## rhombohedral perovskite LaAlO$_{3}$, interstitial fluorine ($\mathrm{F_{i}}$) diffusion, path: the lowest for long-range travel within one plane, charge +1
DFT-r2SCAN results
remark: rough, as the host's stress is far from linear; depends on the cell's size; a rival form or path lies close; not checked against measurements
migration barrier at a hydrostatic volumetric strain of -1.5%: 2.002 eV
migration barrier at a hydrostatic volumetric strain of +1.5%: 1.931 eV
activation energy for migration under +2% biaxial strain in the (001) plane: 1.998 eV